Simulation summary

Formula & Symmetry & System & Functional & Result \\
\hline
ZnBa$_2$N$_2$ & No. 139 & biaxially strained by -2% in the (100) plane & DFT (LDA) & strain energy 6.913 meV/atom; mean in-plane stress σ$_∥$ (positive = tensile) -2.649 GPa \\
ZrSSe & No. 12 & uniaxially strained by -0.75% along [010] & PET-OMat-S+D3(BJ) (machine-learned potential) & strain energy 0.470 meV/atom; uniaxial stress σ (positive in tension) -0.851 GPa \\
YScAuGa & P-43m & +1.6% biaxial strain in the (001) plane & DFT-PBEsol & strain energy 1.803 meV/atom; mean in-plane stress σ$_∥$ (positive = tensile) 1.190 GPa \\
δ-MoN & No. 186 & biaxially strained by -2% in the (0001) plane & PET-OMat-S (machine-learned potential) & strain energy 12.80 meV/atom; mean in-plane stress σ$_∥$ (positive = tensile) -10.32 GPa \\
Al$_5$GaP$_6$ & No. 8 & biaxially strained by +3% in the (100) plane & GFN1-xTB (tight binding) & strain energy 11.47 meV/atom; mean in-plane stress σ$_∥$ (positive = tensile) 2.734 GPa \\
Mg3As2 & Pn-3m & +0.8% biaxial strain in the (001) plane & DFT (LDA) & strain energy 0.969 meV/atom; mean in-plane stress σ$_∥$ (positive = tensile) 0.858 GPa \\
PdTi$_2$ZrSi$_4$ & No. 6 & under uniaxial strain of +3% in the [010] direction, other dimensions fixed & PET-MAD-S 1.6 (machine-learned potential) & strain energy 8.604 meV/atom; uniaxial stress σ (positive in tension) 5.642 GPa \\
hexagonal InN & - & biaxially strained by -2.25% in the (11$\bar{2}$0) plane & DFT-PBE & strain energy 10.35 meV/atom; mean in-plane stress σ$_∥$ (positive = tensile) -4.493 GPa \\